| Compound | Space group | Case | Theory | Remark | Isotropic ¹³C hyperfine coupling constant [MHz] | b(¹³C) (where A∥ = a + 2b) [MHz] |
|---|---|---|---|---|---|---|
| 4H-SiC | #186 | complex formed by O at an interstitial site and Si-site P (O_i–P_Si), 4H polytype, charge 0, spin 1/2, on the hexagonal site of Si, about Cs symmetry, nucleus: C with 4 Si at 1.88 to 1.89 Å, 4.43 Å from the atom with the most spin, mean of 2 alike | r2SCAN on HSE06 geometries | this charge is never the stable one; in a test radical the isotropic part was over 25% off the all-electron value | 18.9 | 0.92 |